cubic Ni-Al compound NiAl (Pm$\bar{3}$m, #221), vacancy-mediated migration of Ta, on Ni's site, paired with a vacancy of Ni / RPBE on r²SCAN geometries (remark: not checked against measurements) / vacancy–solute binding energy, positive for attraction: 0.17 eV
cubic CoSi$_2$ (cobalt silicide) (Fm$\bar{3}$m, #225), vacancy-mediated migration of Ag, on Co's site, paired with a vacancy of Co / optB86b-vdW on r²SCAN geometries (remark: not checked against measurements) / vacancy–solute binding energy, positive for attraction: 0.03 eV
trigonal Ta$_2$N (tantalum nitride) (P$\bar{3}$1m, #162), vacancy-mediated migration of Ni, on Ta's site, paired with a vacancy of Ta / optB86b-vdW on r²SCAN geometries (remark: not checked against measurements) / vacancy–solute binding energy, positive for attraction: 0.29 eV
orthorhombic TiSi$_2$ (titanium silicide) (Fddd, #70), vacancy-mediated migration of Rh, on Ti's site, paired with a vacancy of Ti, axes a < b < c / r2SCAN (remark: not checked against measurements) / vacancy–solute binding energy, positive for attraction: 0.46 eV
orthorhombic NiSi (nickel silicide) (Pnma, #62), vacancy-mediated migration of In, on Si's site, paired with a vacancy of Si, axes b < a < c / RPBE on r²SCAN geometries (remark: not checked against measurements) / vacancy–solute binding energy, positive for attraction: 0.20 eV
cubic Al-Sc compound Al$_3$Sc (Pm$\bar{3}$m, #221), vacancy-mediated migration of Cr, on Al's site, paired with a vacancy of Al / PBEsol on r²SCAN geometries (remark: not checked against measurements) / vacancy–solute binding energy, positive for attraction: -0.04 eV
V2AlC (P63/mmc), Cu migration by the vacancy mechanism, on Al's site, paired with a vacancy of Al / optB86b-vdW on r²SCAN geometries (remark: not checked against measurements) / vacancy–solute binding energy, positive for attraction: -0.10 eV
CuAl2 (I4/mcm), Ga migration by the vacancy mechanism, on Al's site, paired with a vacancy of Al / PBEsol on r²SCAN geometries (remark: not checked against measurements) / vacancy–solute binding energy, positive for attraction: 0.07 eV
cubic TiN (titanium nitride) (Fm$\bar{3}$m, #225), vacancy-mediated migration of Ag, on Ti's site, paired with a vacancy of Ti / PBEsol on r²SCAN geometries (remark: not checked against measurements) / vacancy–solute binding energy, positive for attraction: 0.03 eV
Ti2N (P42/mnm), W migration by the vacancy mechanism, on Ti's site, paired with a vacancy of Ti / RPBE on r²SCAN geometries (remark: not checked against measurements) / vacancy–solute binding energy, positive for attraction: 0.27 eV
hexagonal NbN (niobium nitride) (P$\bar{6}$m2, #187), vacancy-mediated migration of Mo, on Nb's site, paired with a vacancy of Nb / optB86b-vdW on r²SCAN geometries (remark: not checked against measurements) / vacancy–solute binding energy, positive for attraction: 0.10 eV
cubic Ru-Al compound RuAl (Pm$\bar{3}$m, #221), vacancy-mediated migration of Mg, on Al's site, paired with a vacancy of Al / optB86b-vdW on r²SCAN geometries (remark: not checked against measurements; a structure wasn't relaxed in its final electronic state; the vacancy wasn't relaxed in its final electronic state) / vacancy–solute binding energy, positive for attraction: 0.24 eV
hexagonal Ti (P6$_3$/mmc, #194), vacancy-mediated migration of W, on Ti's site, paired with a vacancy of Ti / r2SCAN (remark: not checked against measurements) / vacancy–solute binding energy, positive for attraction: 0.15 eV
tetragonal WSi$_2$ (tungsten silicide) (I4/mmm, #139), vacancy-mediated migration of Mg, on Si's site, paired with a vacancy of Si / PBEsol on r²SCAN geometries (remark: not checked against measurements; may not be converged with the cell's size) / vacancy–solute binding energy, positive for attraction: -0.10 eV
hexagonal WC (tungsten carbide) (P$\bar{6}$m2, #187), vacancy-mediated migration of Mn, on C's site, paired with a vacancy of C / optB86b-vdW on r²SCAN geometries (remark: not checked against measurements) / vacancy–solute binding energy, positive for attraction: 0.33 eV
hexagonal Ti$_2$AlN (titanium aluminum nitride) (P6$_3$/mmc, #194), vacancy-mediated migration of Cu, on Al's site, paired with a vacancy of Al / r2SCAN (remark: not checked against measurements) / vacancy–solute binding energy, positive for attraction: -0.03 eV
hexagonal TaSi$_2$ (tantalum silicide) (P6$_2$22, #180), vacancy-mediated migration of Mg, on Si's site, paired with a vacancy of Si / RPBE on r²SCAN geometries (remark: not checked against measurements) / vacancy–solute binding energy, positive for attraction: 0.07 eV
MoSi2 (I4/mmm), Ru migration by the vacancy mechanism, on Mo's site, paired with a vacancy of Mo / PBEsol on r²SCAN geometries (remark: not checked against measurements; may not be converged with the cell's size) / vacancy–solute binding energy, positive for attraction: 0.23 eV
hexagonal VN (vanadium nitride) (P$\bar{6}$m2, #187), vacancy-mediated migration of Ru, on V's site, paired with a vacancy of V / PBEsol on r²SCAN geometries (remark: not checked against measurements) / vacancy–solute binding energy, positive for attraction: 0.48 eV
cubic TaC (tantalum carbide) (Fm$\bar{3}$m, #225), vacancy-mediated migration of Mo, on Ta's site, paired with a vacancy of Ta / r2SCAN (remark: not checked against measurements) / vacancy–solute binding energy, positive for attraction: 0.14 eV
tetragonal IrO$_2$ (iridium oxide) (P4$_2$/mnm, #136), vacancy-mediated migration of Ru, on Ir's site, paired with a vacancy of Ir / PBEsol on r²SCAN geometries (remark: not checked against measurements) / vacancy–solute binding energy, positive for attraction: 0.03 eV
RuTi (Pm-3m), Al migration by the vacancy mechanism, on Ti's site, paired with a vacancy of Ti / optB86b-vdW on r²SCAN geometries (remark: not checked against measurements) / vacancy–solute binding energy, positive for attraction: -0.19 eV
tetragonal Ti-Al compound TiAl$_3$ (I4/mmm, #139), vacancy-mediated migration of Pt, on Al's site, paired with a vacancy of Al / r2SCAN (remark: not checked against measurements; the host rearranges differently round the pair and the lone vacancy) / vacancy–solute binding energy, positive for attraction: 0.44 eV
ZrN (Fm-3m), W migration by the vacancy mechanism, on Zr's site, paired with a vacancy of Zr / RPBE on r²SCAN geometries (remark: not checked against measurements) / vacancy–solute binding energy, positive for attraction: 0.22 eV